compound & symmetry & system & method & remark & result \\
\hline
CH$_{3}$* dissociation to CH$_{2}$* and H* on the Rh(111) surface at a precoverage of 6.0 CH$_{3}$ nm⁻² & - & supercell area of 1.01 nm² & rev-vdW-DF2 & not checked against measurements; the search may have missed a lower arrangement of the layer & Δ$_{r}$E for separately adsorbed species -0.15 eV \\
bare Si(100), with buckled dimers (p(2×2)) & - & surface Si atom (bonded to 3 Si, and to O of the adsorbate; 0.3 Å below the adsorbate-free surface's top heavy atom) beside intact adsorbed Co(CO)3(NO), coverage 0.85 per nm² & r2SCAN on r2SCAN+rVV10 geometries & - & Bader charge on Si in the ground state 0.76 e; Bader charge on Si in the core-hole state, including the charge of the hole -0.29 e \\
isolated neutral He–Au atom pair & - & lowest electronic state found, head-on collision, vs. center-of-mass energy & scalar-relativistic r2SCAN & not checked against measurements & distance of closest approach at 1000 eV 0.3054 Å; distance of closest approach at 3000 eV 0.1864 Å \\
polar orthorhombic (Pca21) Hf0.5Zr0.5O2 with Zn on 9.38% of the cation sites and compensating vacancies on 4.69% of the O sites & - & stress-free, one quasi-random Zr15Hf14Zn3O61 cell & r2SCAN+rVV10 & not checked against measurements & K$_{VRH}$ 191 GPa; shear modulus (Voigt–Reuss–Hill average) 85 GPa \\
amorphous indium gallium oxide (1:2 In:Ga) with one O replaced by F & - & at an O site originally bonded to Ga at 1.79 Å, Ga at 1.83 Å & DD-PBE0 & a learned potential made the glass; not checked against measurements; one site in one model & energy of reaction of ½F$_{2}$ with the oxygen vacancy of charge 0 to give a filled site of charge +1 (Fermi level at the bottom of the conduction band, negative if energetically favourable) -2.98 eV; energy of reaction of ½F$_{2}$ with the oxygen vacancy of charge +2 to give a filled site of charge +1 (Fermi level at the bottom of the conduction band, negative if energetically favourable) -6.30 eV \\
the gas-phase reaction InMe2(NEtMe) → InMe2(NHMe) + C2H4 & - & - & ωB97M(2)//PBE0-D3(BJ) & not checked against measurements & single-step barrier height in enthalpy at 298 K 265.4 kJ/mol \\
α-quartz SiO$_{2}$ & - & vacancy–tin defect pair ($\mathrm{Va_{O}}$–$\mathrm{Sn_{Si}}$), charge +1, spin 1/2, about C1 symmetry, nucleus: Sn with 3 O at 1.93 to 1.95 Å, part of the defect and with the most spin & DD-PBE0 on HSE06 geometries & this charge is never the stable one; the isotropic part lacks core polarization & isotropic ¹¹⁹Sn hyperfine coupling constant A$_{iso}$ -13483 MHz; anisotropic part (A∥ − a)/2 of the ¹¹⁹Sn hyperfine interaction -376 MHz \\
hydroxylated α-Al$_{2}$O$_{3}$(0001) surface with 15.3 bridging OH groups per nm² & - & Al atom (in C2H6AlO3; bonded to O and C, and to 3 O of the surface) of the adsorbed product of the step O-AlMe2* + O3 → O-AlMe(OOOMe)* (earlier: AlMe3 monomer binds at O-H and loses Me as CH4), areal coverage of 0.73 per square nanometer & PBEsol ΔSCF on r2SCAN+rVV10 geometries & its lab check passed, but had no case like this; the product may have lower forms & Al 2p3/2 CLS relative to the substrate component -0.01 eV \\
aqueous cleavage of the Si-O bond of Si(OH)3-OAs(OH)2 (a cluster model of arsenic-doped oxide) by HF with H3O⁺ & - & 3 extra explicit H2O, [preassociated etchant] = 1 M, associative mechanism & PBE0-D3(BJ)/SMD//B3LYP-D4 & this method missed its lab check & effective activation Gibbs energy at 25 °C (maximum rise above the lowest preceding minimum, reactants included) 52.6 kJ/mol; decadic logarithm of the Eyring–Polanyi rate per bond in s⁻¹ at 25 °C with the pre-formed etchant complex at 1 mol dm⁻³ 3.6 \\
decomposition of adsorbed SiH$_{3}$SiH$_{2}$ to adsorbed SiH$_{3}$ and adsorbed SiH$_{2}$ on the Cu(111) surface & - & - & RPBE//rev-vdW-DF2 & not checked against measurements & Δ$_{r}$E for separately adsorbed species 0.03 eV \\
one Fe atom on free-standing monolayer 1T-PtSe2 with two Se vacancies, one in each face and as close as they can be & - & at the transition state for passing through & r2SCAN+rVV10 & - & out-of-plane distance from the centre plane of the sheet 0.09 Å; net Bader charge of Fe 1.00 e; nearest-neighbour Fe–Se distance 2.33 Å; nearest-neighbour Fe–Pt distance 2.44 Å; ΔE$_{def}$(sheet) 2.31 eV \\
amorphous indium gallium zinc oxide with an atomic ratio of In:Ga:Zn = 1:4:1 & - & Ga atom (bonded to 4 O; 3.89 Å from the defect) at an O vacancy holding one H (charge +1; as H on metal; the missing O was bonded to 3 Ga; nearest metals Ga at 1.8 Å, Ga at 2.0 Å, Ga at 2.2 Å, Ga at 3.1 Å and Zn at 3.1 Å) & LAK on r2SCAN geometries & such values missed their lab check; a learned potential made the glass; the sign means little, as η is near 1 & NQCC C_Q for Ga-71 11.2 MHz \\
gaseous TaF5(thf) & - & name: pentafluoro(tetrahydrofuran)tantalum & ωB97M-V//ωB97X-D3(BJ) & not checked against measurements & IE_v 11.38 eV; adiabatic ionization energy (AIE) with the cation as a loose complex of fragments 10.23 eV; EA_adiab 0.43 eV; vertical detachment energy of the anion 1.35 eV \\
gas-phase dissociation AlHMeCl → AlHCl + CH3 & - & - & r2SCAN-D4//ωB97X-D3(BJ) & not checked against measurements & bond dissociation energy D_0 3.25 eV \\
an isolated pair of neutral Ar and Ca atoms & - & lowest electronic state found, classical scattering by the repulsive part of the potential, Ar striking Ca at rest, by laboratory energy & scalar-relativistic r2SCAN & not checked against measurements & nuclear stopping cross-section S$_{n}$(E) at E = 200 eV 372 eV Å²; nuclear stopping cross-section S$_{n}$(E) at E = 599 eV 614 eV Å²; nuclear stopping cross-section S$_{n}$(E) at E = 1997 eV 930 eV Å²; nuclear stopping cross-section S$_{n}$(E) at E = 5990 eV 1210 eV Å² \\
C & #227 & gold at a substitutional site ($\mathrm{Au_{C}}$), neutral defect with 3 unpaired electrons & PBEsol (partly with r2SCAN force constants) + T-matrix and Boltzmann transport & the same calculation in r2SCAN missed its lab check; leaves out scattering by the defect's spin or reorientation; rough, as it's largely extrapolated to long waves; from a small supercell, whose images affect the defect strongly & lattice thermal conductivity κ$_{L}$ (300 K, 1e21 defects/cm³) 86.4 W m-1 K-1 \\
bond scission of SrO⁺ in vacuum leading to separated Sr⁺ and O & - & - & ωB97M-V//ωB97X-D3(BJ) & not checked against measurements & D(0 K) 3.53 eV \\
interstitial sodium impurity in amorphous hydrogenated silicon-rich nitride (SiN:H, 13% H) & - & charge state 0, ground-state site in each structural model, averaged over models & r2SCAN+rVV10 on r2SCAN geometries & not checked against measurements; the glass is a bond-switching model; charge or spin leaves the guest in some cells & heat of solution relative to bulk Na -0.37 eV; solution energy referenced to the isolated Na atom -1.50 eV \\
amorphous indium gallium zinc oxide with an atomic ratio of In:Ga:Zn = 2:1:2 & - & In atom (neighbours O at 2.07, 2.07, 2.09, 2.21 and 2.41 Å; nearest metal Zn at 2.89 Å; 4.46 Å from the defect) at an O vacancy (charge +1; the missing O was bonded to 1 In and 3 Zn; nearest metals Zn at 1.6 Å, Zn at 1.9 Å, In at 2.5 Å, Zn at 3.2 Å and Zn at 3.5 Å) & DFT (r2SCAN) & a learned potential made the glass; this form is never the stable one in HSE06 & s-orbital spin population in the atom's PAW sphere 0.003 electrons; spin-up minus spin-down p occupancy of the atom's PAW sphere 0.001 electrons; d spin density integrated over the atom's PAW sphere 0.000 electrons \\
clean monoclinic HfO$_{2}$($\bar{1}$11) surface & - & band of the symmetric C-H stretch of CH3 bonded to N (one mode per cell) at the reacting site after the step SiMe3(NMe2) → SiMe3* + NMe2*, 1.3 nm² surface cell & rev-vdW-DF2 & such values missed their lab check in r2SCAN+rVV10; the product may have lower forms & harmonic frequency ω 2867 cm⁻¹ \\
unsupported 5-cation-layer Hf$_{0.5}$Zr$_{0.5}$O$_{2}$ (111) slab cleaved from the monoclinic P21/c phase & - & interleaved Hf and Zr planes, each face modified by 1 replacement(s) of one O with 2 F per 49 Å² cell & r2SCAN+rVV10 & not checked against measurements & interplanar spacing of cation planes 1 and 2, indexed from the surface with the higher vacuum energy level 2.827 Å; interplanar spacing of cation planes 2 and 3, indexed from the surface with the higher vacuum energy level 2.825 Å; interplanar spacing of cation planes 3 and 4, indexed from the surface with the higher vacuum energy level 2.825 Å; interplanar spacing of cation planes 4 and 5, indexed from the surface with the higher vacuum energy level 2.828 Å \\
dissociative electron capture by gaseous MoOCl(OH) to give MoCl(OH)⁻ and atomic oxygen & - & - & ωB97M-V//ωB97X-D3(BJ) & not checked against measurements & thermochemical threshold at 0 K 5.15 eV \\
one Y atom on free-standing monolayer 1H-MoS2 with a vacancy of one Mo and all its six S neighbours & - & - & HSE06+rVV10 on r2SCAN+rVV10 geometries & the same calculation in r2SCAN+rVV10 missed its lab check; the empty opening is metastable & binding energy at the global-minimum site with respect to the free atom, positive if bound 8.16 eV; energy of the transition state for crossing the sheet, with the free atom as zero -7.26 eV; lowest-energy-site energy with respect to an adatom on the pristine monolayer -5.57 eV; energy change from an adatom on the pristine sheet to the transition state for crossing the sheet -4.67 eV \\
amorphous indium gallium zinc oxide with an atomic ratio of In:Ga:Zn = 10:1:1 & - & Ga atom (bonded to 4 O; 3.38 Å from the defect) at an O vacancy holding two H (charge 0; as two H on metals; the missing O was bonded to 3 In; nearest metals In at 1.7 Å, In at 2.3 Å, In at 2.3 Å, In at 3.1 Å and In at 3.6 Å) & LAK on r2SCAN geometries & such values missed their lab check; a learned potential made the glass & NQCC C_Q for Ga-71 -10.1 MHz \\
bare rutile TiO2(110) & - & reaction Ti* + Hacnac(g) → Ti(acnac)* + H* (on O) (acnac = 4-iminopent-2-en-2-olate) at a top Ti atom (originally bonded to 5 O), 1.15 nm² cell & RPBE//r2SCAN+rVV10 & not checked against measurements; a state may be metastable; sensitive to the slab's thickness & ΔE of ligand uptake 0.08 eV \\
gas-phase ligand exchange Cu(dmap)2 + Si2H6 → CuH(dmap) + CH3N(CH3)CH2CH(CH3)OSiH2SiH3 & - & dmap: 1-dimethylamino-2-propoxide & PW6B95-D3(BJ)//ωB97X-D3(BJ) & not checked against measurements & molar reaction enthalpy Δ$_{r}$H at T = 298 K 52.5 kJ/mol \\
a-InGaZnO$_{4}$ obtained at a quenching rate of 3 K ps⁻¹ & - & O atom (bonded to 2 In and 1 Ga; 3.22 Å from the defect) at an O vacancy (charge +2; the missing O was bonded to 2 In and 1 Ga; nearest metals In at 2.5 Å, In at 2.6 Å, Ga at 2.6 Å, Ga at 3.2 Å and Zn at 3.2 Å) & DFT (r2SCAN) & such values missed their lab check; a learned potential made the glass & oxygen-17 quadrupolar coupling C_Q 4.89 MHz; EFG asymmetry parameter η 0.59 \\
dissociation of gaseous La(NH$_{2}$)$_{2}$ into La(NH$_{2}$) and NH$_{2}$ & - & - & B2GP-PLYP-D3(BJ)//ωB97X-D3(BJ) & not checked against measurements & bond dissociation energy D_0 3.82 eV \\
gas-phase dissociation HfPhCl3⁺ → HfPhCl2 + Cl⁺ & - & - & ωB97M-V//ωB97X-D3(BJ) & not checked against measurements & D(0 K) 9.39 eV \\
solid-phase Pb(acac)2 (acac = acetylacetonate) & - & molecular crystal in the P21/c structure, primitive cell of 4 formula units & r2SCAN-D4//rev-vdW-DF2 & the same calculation in rev-vdW-DF2 missed its lab check on differences between like compounds; melting and decomposition are ignored; this method overstates metal-organics' vapor pressures, on average over tenfold & base-10 logarithm of the vapor pressure in Pa at 25 °C -3.1; base-10 logarithm of the vapor pressure in Pa at 100 °C 1.0; base-10 logarithm of the vapor pressure in Pa at 150 °C 2.9; base-10 logarithm of the vapor pressure in Pa at 200 °C 4.4; equilibrium sublimation temperature at p = 1 Torr 402 K \\
chlorine interstitial (Cl_i) in a-In-Ga-Zn-O with In:Ga:Zn = 2:2:1 & - & at a site where it is a chloride anion at net charge -1, Cl bound to In neighbors at 2.59 and 2.74 Å, electron chemical potential at the CBM, μ_Cl = ½μ(Cl$_{2}$) & HISS & a learned potential made the glass; not checked against measurements; one site in one model & formation energy at charge -1 -2.01 eV \\
gas-phase reaction ZnCl(NC4H8) → ZnCl + NC4H8 & - & NC4H8: pyrrolidino & CCSD(T)//PBE0-D3(BJ) & not checked against measurements & DH_298 (bond dissociation enthalpy) 295.5 kJ/mol \\